Calculated properties

crystal; space group; case; theory; remark; result
clean monoclinic HfO2(-111) surface; -; "C atom (in CO; bonded to O, and to Hf of the surface) of the adsorbed product of the step CCTBA → CO* + C11H10Co2O5* (CCTBA dissociates at its Co-C bond), coverage 0.76 × 10¹⁴ cm⁻²"; r2SCAN+rVV10; the product may have lower forms; "bonded C–O distance 1.12 angstrom; C–Hf(surf) bond length 2.51 angstrom; z coordinate relative to the highest non-hydrogen atom of the slab without adsorbate 1.2 angstrom"
TiN/o-Hf0.5Zr0.5O2/TiN stack in short circuit ((001)-oriented Pca2_1 film, Ti-terminated (111) electrodes); -; 8 cation planes thick, ordered alloy, rock-salt TiN strained to fit the film, abrupt single-domain model, polarization counted from cubic fluorite, with Ru in place of the metal of the electrode's first plane at its top interface, polarized toward the top interface, at the interface that the polarization points toward; r2SCAN+rVV10; "not checked against measurements; the film reconstructed here"; "areal density of contacts between oxygen in the film and ruthenium in the electrode 6.3 per nm²; d_min(O_film–Ru_electrode) 2.13 angstrom; avg. contact length, film O to electrode Ru 2.25 angstrom; areal density of contacts between zirconium in the film and ruthenium in the electrode 13.9 per nm²; d_min(Zr_film–Ru_electrode) 2.64 angstrom; avg. contact length, film Zr to electrode Ru 3.22 angstrom"
β-Si3N4(0001) with 6.0 NH2 and 6.0 NH per nm²; -; reaction N-H* + AlHMe2 → N-AlMe2* + H2 (first ligand exchange), 1.50 nm² cell; HSE06-D3(BJ)//r2SCAN+rVV10 with a ωB97M-V cluster correction; r2SCAN+rVV10 missed its lab check on barriers; "reaction barrier with respect to the adsorbed initial state 1.36 eV; transition state energy ETS referenced to the non-interacting reactants -0.27 eV; activation barrier for the reverse reaction, starting from the adsorbed products 0.95 eV"
non-crystalline Ga-Zn oxide of metal composition Ga:Zn = 5:1; -; "Ga atom (with a share of the trapped electrons; neighbours O at 1.78, 1.96 and 2.01 Å; nearest metal Ga at 2.38 Å; 3.2 Å from the defect) at interstitial H (charge -1; as a hydroxyl; nearest metals Ga at 2.4 Å, Ga at 2.5 Å, Ga at 2.9 Å, Ga at 3.0 Å and Ga at 3.2 Å)"; r2SCAN; "not checked against measurements; a learned potential made the glass; metals trap two of the electrons; includes a lasting rearrangement of the glass; without the cell's charged background, about 0.2 eV higher per unit of positive charge; with the core hole its sign may differ"; "Ga 1s binding energy shift in the initial-state approximation, relative to the Ga mean in the pristine film -0.44 eV; initial-state gallium 1s core-electron binding energy minus that of the same atom without the defect -0.14 eV"
Y-O bond breaking by F⁻(aq) in Y2O3 modeled as an Y(OH)F(H2O)-OY(OH)2(H2O) cluster; -; 3 added explicit waters, c(etchant) = 1 mol/L, via initial addition of the new group to the metal; ωB97M-V/C-PCM//B3LYP-D4; "this method missed its lab check; rough, as its top isn't a saddle; the metal has fewer neighbors than in many solids, so may react far more easily than its film; the metal may hold too few waters; ωB97M-V's barriers on metals are below measured ones; forms with a further bridge, which can be much lower, were left out"; "Gibbs free energy barrier at 25 °C (largest rise from the reactants or any preceding minimum) 47.8 kJ/mol; lg(k/s⁻¹) per bond from Eyring theory at 25 °C and c(etchant) = 1 mol/L 4.4"
hydroxylated wurtzite ZnO(10-10), with 3.0 terminal OH, 3.0 bridging OH and 3.0 H2O per nm²; -; "O atom (in CHO2; bonded to C, and to Zn of the surface) of reacted HCOOH (split into CHO2 (on Zn) and H (on O)), coverage 0.75 per nm²"; r2SCAN ΔSCF on r2SCAN+rVV10 geometries; "not checked against measurements; other products may be lower"; "O 1s XPS chemical shift referenced to the O atom bonded to C in the free HCOOH molecule -2.34 eV; initial-state contribution to the oxygen 1s chemical shift from oxygen bonded to carbon in HCOOH vapour -0.29 eV; final-state term of ΔBE(O 1s) vs. gas-phase HCOOH (reference O bonded to C) -2.05 eV"
Si3N4 on polar-face Al0.25Ga0.75N; -; "Al atom (bonded to 1 H at 1.76 Å and 4 N at 1.94 to 1.99 Å; bonded to the added H; 4.0 Å into the Al0.25Ga0.75N from the interface at the N face (000-1) of Al0.25Ga0.75N) at interstitial H (charge -1; 4.6 Å into the Al0.25Ga0.75N from the interface at the N face (000-1) of Al0.25Ga0.75N) in a stack"; PBEsol ΔSCF on HSE06 geometries; "atoms' shifts narrowly missed their lab check; one small model of the interface; the frozen core made Al's shifts 12% off in test molecules"; "ΔEB(Al 2p) relative to the same atom in the defect-free system -0.63 eV; Al 2p initial-state shift referenced to the same atom without the defect -0.56 eV; Al 2p ΔBE, final-state part (with defect minus without, same atom) -0.07 eV"
amorphous In-Ga oxide (In:Ga = 2:1); -; O atom (bonded to 3 In and 1 Ga at 1.92 to 2.25 Å), defect-free, quenched sample 7; r2SCAN with semicore states; "such values missed their lab check; a learned potential made the glass"; ¹⁷O quadrupole coupling C_Q (eQV_zz/h) -1.82 MHz
a-InGaZnO (In:Ga:Zn = 1:3:6); -; "O atom (neighbours Zn at 1.97 Å (which has 4 O), Zn at 2.04 Å (4 O), In at 2.09 Å (5 O), In at 2.33 Å (6 O); 2.45 Å from the defect) at an O vacancy (charge 0; the missing O was bonded to 1 Ga and 3 Zn; nearest metals Ga at 1.4 Å, Zn at 1.7 Å, Zn at 1.8 Å, Zn at 2.5 Å and Zn at 3.5 Å)"; HSE06 on r2SCAN geometries; "such values missed their lab check; a learned potential made the glass"; "¹⁷O quadrupole coupling C_Q (eQV_zz/h) -1.67 MHz; ηQ 0.58"
SiHI2(a) → SiI2(a) + H(a) on the Si-terminated (110) face of Mo5Si3; -; -; rev-vdW-DF2; this method missed its lab check; activation energy from the adsorbed reactant 0.65 eV
CaTiO3 in the perovskite structure with 3 Nd and 3 Al substituting for Ca and Ti, respectively, per 8 f.u.; -; SQS, no configurational averaging, zero stress, space group: P1, pseudocubic axes: a ≤ b ≤ c; PBEsol; not checked against measurements; "a 3.782 angstrom; unit-cell edge length b 3.792 angstrom; lattice parameter c 3.797 angstrom; formula-unit volume 54.45 Å^3"
polar orthorhombic Hf0.5Zr0.5O2 (space group 29) with cation-site Eu at 12.5% and compensating O vacancies on 3.12% of the O sublattice; -; stress-free, single Hf14Zr14Eu4O62 special quasirandom structure, collective polarization reversal through the Pbcm intermediate with oxygen crossing the cation planes; r2SCAN; "the same calculation in r2SCAN+rVV10 missed its lab check; real films switch at far lower fields"; "intrinsic coercive field from the maximum slope of the switching path, forward 21.2 MV/cm; intrinsic coercive field for backward switching, from the steepest slope of the energy path 30.5 MV/cm"
monoclinic ZrO2; P21/c; Sr on Zr's site next to Ta on Zr's site, charge 0, spin 1/2, about C1 symmetry, nucleus: Zr with 7 O at 1.98 to 2.47 Å, 2.1 Å from the atom with the most spin; DD-PBE0 on HSE06 geometries; "this charge is never the stable one; the isotropic part lacks core polarization"; anisotropic component (A∥ − A_iso)/2 of the ⁹¹Zr hyperfine tensor -0.95 MHz
InP; F-43m; Al on In's site at the P core of the 30° Shockley partial, Burgers vector 1/6⟨112⟩, line along ⟨110⟩, glide plane (111), core structure: glide set, with its core atoms paired along the line, one defect per 16.7 Å of line; HSE06 on r2SCAN geometries; the same calculation in r2SCAN missed its lab check in Si; "defect–dislocation interaction energy, attraction counted as positive, Fermi energy 0.55 eV above the valence band edge 0.15 eV; defect–dislocation interaction energy, attraction counted as positive, Fermi energy 1.29 eV above the valence band edge 0.15 eV"
sphalerite-type ZnO with Na and Al occupying 4.17% and 4.17% of the cation sublattice, respectively; -; zero pressure, one Zn44Na2Al2O48 SQS; PBEsol; not checked against measurements; energy relative to the wurtzite phase 23.3 meV per formula unit
amorphous In-Ga-Zn oxide (In:Ga:Zn = 3:1:1); -; "H atom (of a hydroxyl; nearest O at 0.979 and 2.14 Å; its O has Ga at 1.90 Å (which has 4 O), In at 2.25 Å (6 O)) at interstitial H (charge -1; as a hydroxyl; nearest metals Ga at 2.5 Å, In at 2.6 Å, In at 2.6 Å, Ga at 2.6 Å and In at 3.1 Å)"; r2SCAN; "such values missed their lab check, which had only other elements; a learned potential made the glass; metals trap two of the electrons, and in HSE06 such forms are almost never as stable as charge +1"; "electric quadrupole coupling constant C_Q of the ²H nucleus 0.253 MHz; ηQ 0.07"
non-crystalline WO3; -; reaction W-O + H2 → W-H + H-O of one molecule with one W-O bond, scission of a representative 1.83 Å bond, with 6 O around the attacked tungsten and 2 W subtending 112° at the leaving oxygen; transition-state theory on r2SCAN+rVV10; "not checked against measurements; a learned potential made the glass; its cells are open ones, with large voids; may be several orders of magnitude too high; the search is unsure in glasses with a metal; reducing the cations instead may be far more favourable; the attacked bond doesn't fully break; no tunnelling or back reaction"; "log10 of the rate constant in s⁻¹ from the pre-reaction complex at 25 °C -20.1; log10 of the number of reactions per bond per second at 25 °C when equilibrated with the gas at 1 bar -22.3"
clean Ru(0001) surface; -; "band of the symmetric B-Cl stretch of Cl bonded to B and Ru (mixed with the Ru-B stretch of B bonded to two Cl and three Ru; one mode per cell) at the reacting site after the step BCl3 → BCl2* + Cl*, computational cell 1.0 nm² in area"; rev-vdW-DF2; "such values missed their lab check in r2SCAN+rVV10; the product may have lower forms"; harmonic frequency ω 299 cm-1
Ni_2/RuO2(110) (clean surface); -; not reacted with the substrate; PBEsol; "the same calculation in r2SCAN+rVV10 missed its lab check; rests on an intact structure that is metastable against reacting with the surface; the slab's magnetism may be an artefact"; energy change on going from the flat-lying to the heaped or upright form 2.08 eV
Cd single atom + 2 V_S (adjacent, both top layer) in free-standing 1H-WS2 monolayer; -; binding site reached from above, in-plane periodic sheet, 79 atoms per cell excluding the adatom; HSE06+rVV10 on r2SCAN+rVV10 geometries; -; "E_HOMO − E_vac (atom side) -5.31 eV; LUMO energy relative to the vacuum level on the atom's side -4.45 eV"
rhombohedral LaAlO3; R-3c; Hf on Al's site next to interstitial H, in its lowest form at each charge; r2SCAN; "rough, as the host's stress is far from linear; not checked against measurements"; "Ω_rel for q = +1 with EF at the valence-band maximum 19.6 Å^3; relaxation volume for q = +1, EF at the CBM 18.6 Å^3"
alpha-AlF3 (01-12), 5-fold coordinated site; -; reaction Al* + 3 F* + Hdmae(g) → Al vacancy + AlF2(dmae)(g) + HF(g) (dmae = 2-dimethylaminoethoxide) at a top Al atom (originally bonded to 5 F), periodic surface cell, 1.92 nm² in area; rev-vdW-DF2//r2SCAN+rVV10; r2SCAN+rVV10 missed its lab check on which materials etch; overall reaction energy, normalised to the number of atoms removed 3.98 eV
Al7BN8; Cm; Sr_B center, alloy with an ordered atomic arrangement; r2SCAN with HSE06 band edges + a polaron self-interaction correction; "the host's gap may be too narrow; this method missed its lab check"; "transition level ε(0/−) measured from the VBM 1.08 eV; transition level ε(0/−) measured down from the CBM 4.00 eV"
clean Co(0001) surface; -; "W atom (in Cl4W; bonded to 4 Cl, and to 4 Co of the surface) of the adsorbed product of the step WCl5 → WCl4* + Cl*, coverage 1.19 × 10¹⁴ cm⁻²"; r2SCAN on r2SCAN+rVV10 geometries; "the program warned about the relaxation's electronic state; the product may have lower forms"; "Bader effective charge of tungsten in the ground state 1.49 e; m_spin at the W site (ground state) -1.01 μB"
a-InGaZnO (In:Ga:Zn = 1:3:2); -; "Zn atom (bonded to 5 O; 2.82 Å from the defect) at an O vacancy holding one H (charge -1; as H on metal; the missing O was bonded to 2 Ga and 1 Zn; nearest metals Ga at 1.5 Å, Ga at 1.6 Å, Zn at 2.0 Å, Ga at 3.5 Å and Zn at 3.5 Å)"; r2SCAN; "such values missed their lab check; a learned potential made the glass; metals trap two of the electrons, and in HSE06 such forms are almost never as stable as charge +1"; "zinc-67 quadrupolar coupling C_Q -24.5 MHz; ηQ 0.08"
Si52N56H16 supercell representing Si-rich amorphous SiN:H with 13 at% H; -; reaction Si-N + HBr → Si-Br + H-N of one molecule with one Si-N bond, at one 1.74 Å bond picked for a low transition state and for a low product, with the attacked Si bonded to 2 N and 2 Si, and the leaving N to 1 H and 2 Si at angles of 113° and 138° to the bond; r2SCAN on r2SCAN+rVV10 geometries; "not checked against measurements; the glass is a bond-switching model"; relative energy ΔE of the reactant complex (free gas + empty glass = 0) 0.02 eV
a-InGaZnO (In:Ga:Zn = 3:1:2); -; "metal with a share of the trapped electrons at an O vacancy holding one H (charge -1; with two electrons trapped on metals)"; r2SCAN; "such values missed their lab check, which had only other elements; a learned potential made the glass; most sites may ionize in a larger cell; some sites aren't minima in HSE06; some sites include a lasting rearrangement of the glass; most sites are probably less stable than at charge +1"; "28-site mean of the magnitude of C_Q = eQV_zz/h for In-115 where the atom in question is In 260 MHz; minimum magnitude of the ¹¹⁵In quadrupolar coupling constant C_Q over 28 In sites 78 MHz; max abs(C_Q) for ¹¹⁵In over 28 sites where that atom is In 416 MHz; site-to-site variation in the absolute ¹¹⁵In quadrupole coupling constant C_Q (1σ, 28 indium sites) 88 MHz; 10-site mean of the magnitude of C_Q = eQV_zz/h for In-115 bound to 3 O 290 MHz; 6-site mean of the magnitude of C_Q = eQV_zz/h for In-115 bound to 4 O 248 MHz"
amorphous In-Ga-Zn oxide (In:Ga:Zn = 4:1:1); -; "O atom (bonded to 2 In and 1 Ga; 2.96 Å from the defect) at an O vacancy holding one H (charge -1; as H on metal; the missing O was bonded to 3 In and 1 Zn; nearest metals In at 1.9 Å, Zn at 2.2 Å, In at 2.3 Å, In at 2.5 Å and Ga at 3.2 Å)"; r2SCAN; "such values missed their lab check; a learned potential made the glass; it may ionize in a larger cell; metals trap two of the electrons, and in HSE06 such forms are almost never as stable as charge +1"; "¹⁷O quadrupole coupling C_Q (eQV_zz/h) 5.01 MHz; ηQ 0.31"
decomposition of surface-bound CH3OH to surface-bound CH3O and H on Rh(111) with 3.0 coadsorbed PF3 per nm²; -; slab area 1.01 × 10⁻¹⁴ cm² per cell; RPBE//rev-vdW-DF2; -; "activation energy from the adsorbed reactant 0.97 eV; transition-state energy relative to the separately adsorbed products 0.86 eV; transition-state destabilization relative to the clean surface, both energies referenced to the gas (positive = less stable) 0.04 eV"
c-BN; -; Mg_B-Si_B associate, charge +1, spin 1/2, about Cs symmetry, nucleus: N with 4 B at 1.56 to 1.57 Å, 2.31 Å from the atom with the most spin, mean of 2 alike; r2SCAN on HSE06 geometries; -; "¹⁴N nuclear quadrupole coupling constant 0.46 MHz; ∫(ρ↑ − ρ↓) dV over the atom's Voronoi cell 0.066 electrons"
MeCp adsorbed on Si-terminated HfSi(210) (axes b < c < a); -; -; r2SCAN+rVV10//rev-vdW-DF2; the same calculation in rev-vdW-DF2 missed its lab check; formation energy referenced to gas-phase CH4 and H2 5.65 eV
amorphous InGaZnO4 bearing 6.9 OH groups per square nanometer; -; "Hf atom (in C4H13HfN2O; bonded to O and 2 N, and to 2 O of the surface) of the adsorbed product of the step O-Hf(NMe2)3* + H2O → O-Hf(NMe2)2(OH)* + HNMe2 (earlier: Hf(NMe2)4 binds at O-H and loses NMe2 as HNMe2), coverage 0.86 × 10¹⁴ cm⁻²"; HSE06 ΔSCF on r2SCAN+rVV10 geometries; "not checked against measurements; one small patch, and a learned potential made the glass; the surface is metastable, as it has a lower form; the product may have lower forms; less sure for a transition metal in a compound"; Hf 4f7/2 binding energy shift relative to Hf bonded to 4 N in gas-phase Hf(NMe2)4 0.53 eV